Simulation summary

4H-carborundum, F(C)–Vac(Si) complex, 4H polytype, charge 0, spin 1/2, on the hexagonal site of C and the quasi-cubic site of Si, about C1 symmetry, nucleus: Si with 4 C at 1.83 to 1.90 Å, 1.83 Å from the atom with the most spin, the 3rd highest in isotropic coupling's size of 3 such | HSE06 (remark: the isotropic part lacks core polarization) | isotropic ²⁹Si hyperfine coupling a: 28.6 MHz | axial ²⁹Si hyperfine coupling b (A∥ = a + 2b): -1.32 MHz
diamond cubic Si (Fd-3m), Tc on Si's site, charge 0, spin 1/2, about D2d symmetry, nucleus: Si with 4 Si at 2.35 to 2.36 Å, 3.86 Å from the atom with the most spin, mean of 4 alike | HSE06 (remark: the isotropic part lacks core polarization) | isotropic ²⁹Si hyperfine coupling a: -24.9 MHz | axial ²⁹Si hyperfine coupling b (A∥ = a + 2b): -2.69 MHz
beta-trisilicon tetranitride, Ta(i) center, charge +3, spin 1, about S6 symmetry, nucleus: Si with 4 N at 1.73 to 1.75 Å, 5.77 Å from the atom with the most spin, mean of 6 alike | r2SCAN on HSE06 geometries (remark: the isotropic part lacks core polarization) | isotropic ²⁹Si hyperfine coupling a: -0.45 MHz | axial ²⁹Si hyperfine coupling b (A∥ = a + 2b): -0.10 MHz